{"compound": "tetragonal Y2Cu8InSn", "space_group": "P-4m2, no. 115", "system": "(112) slab", "method": "r²SCAN", "work function [eV]": 4.19}
{"compound": "orthorhombic OsGa2", "space_group": "Fddd, no. 70", "system": "(111) slab", "method": "r²SCAN+rVV10", "work function [eV]": 4.61}
{"compound": "orthorhombic Sc2SiAs", "space_group": "Cmcm, no. 63", "system": "(101) slab", "method": "r²SCAN", "work function [eV]": 4.04}
{"compound": "orthorhombic Mo3Ge2Si4", "space_group": "Immm, no. 71", "system": "(130) slab", "method": "r²SCAN", "work function [eV]": 4.14}
{"compound": "cubic ScHfPt2", "space_group": "Fm-3m, no. 225", "system": "(211) slab", "method": "r²SCAN", "work function [eV]": 3.64}
{"compound": "CrB-type HfAl", "system": "(130) slab", "method": "r²SCAN", "work function [eV]": 4.21}
{"compound": "Y3Ge8", "space_group": "Immm", "system": "(110) surface", "method": "r²SCAN", "work function [eV]": 3.88}
{"compound": "tetragonal LaRhSi", "space_group": "P4/nmm, no. 129", "system": "(001) slab", "method": "r²SCAN", "work function [eV]": 2.38}
{"compound": "orthorhombic Zr3Ni", "space_group": "Pnma, no. 62", "system": "(001) slab, nonmagnetic calculation", "method": "r²SCAN", "work function [eV]": 3.49}
{"compound": "orthorhombic beryllium diboride (BeB2)", "space_group": "Cmcm, no. 63", "system": "(010) slab", "method": "r²SCAN", "work function [eV]": 3.88}
{"compound": "orthorhombic thorium monosilicide (ThSi)", "space_group": "Cmcm, no. 63", "system": "(131) slab", "method": "r²SCAN", "work function [eV]": 2.94}
{"compound": "hexagonal Au5Al6O12", "space_group": "P-62m, no. 189", "system": "(10-10) slab", "method": "r²SCAN", "work function [eV]": 5.40}
{"compound": "hexagonal Hf5Ge3B", "space_group": "P63/mcm, no. 193", "system": "(11-20) slab", "method": "GGA-PBEsol", "work function [eV]": 4.37}
{"compound": "TiNi12Zn3", "space_group": "Im-3m", "system": "(111) surface", "method": "r²SCAN", "work function [eV]": 4.78}
{"compound": "tetragonal TaW2Mo2", "space_group": "I4/mmm, no. 139", "system": "(110) slab", "method": "r²SCAN", "work function [eV]": 4.65}
{"compound": "ErCo3Si2", "space_group": "Imma", "system": "(110) surface, no spin", "method": "r²SCAN", "work function [eV]": 4.50}
{"compound": "NbTe2Se2", "space_group": "C2/c", "system": "(001) surface", "method": "r²SCAN+rVV10", "work function [eV]": 4.30}
{"compound": "ScMnCo2", "space_group": "Fm-3m", "system": "(331) surface", "method": "r²SCAN", "work function [eV]": 3.70}
{"compound": "rhombohedral Zr2B3H", "space_group": "R-3m, no. 166", "system": "(0001) slab", "method": "r²SCAN", "work function [eV]": 4.03}
{"compound": "Cr23C6-type Fe23B6", "system": "(100) slab", "method": "r²SCAN", "work function [eV]": 4.37}
{"compound": "tetragonal Zr4N5H", "space_group": "I4, no. 79", "system": "(130) slab", "method": "r²SCAN", "work function [eV]": 2.38}
{"compound": "tetragonal Pt3Ge", "space_group": "I4/mcm, no. 140", "system": "(112) slab", "method": "r²SCAN", "work function [eV]": 5.09}
{"compound": "La3SiTe2", "space_group": "C2/c", "system": "(10-1) surface", "method": "r²SCAN+rVV10", "work function [eV]": 3.11}
{"compound": "monoclinic Ta2NbW5Os", "space_group": "C2/m, no. 12", "system": "(910) slab", "method": "r²SCAN", "work function [eV]": 4.72}